Simulation summary

Calculations on W$_{3}$Ag (space group P2/m) with DFT-PBEsol yield a density of states within about 0.2 eV of the Fermi level of 0.654 states/eV per atom and a mean Fermi velocity of 3.760 10⁵ m/s.